{"formula": "Ge", "case": "O–O defect pair (O_{i}–O_{i}), expt. lattice, q = 0, sym. Cs", "xc": "RPBE", "O–Ge separation averaged over 2 neighbours of the defect's other oxygen atom (64-site supercell, single-k-point sampling) [Å]": 1.818, "average distance between one of the two defect O atoms and 2 neighboring Ge atoms (64-site supercell, single k-point) [Å]": 1.815}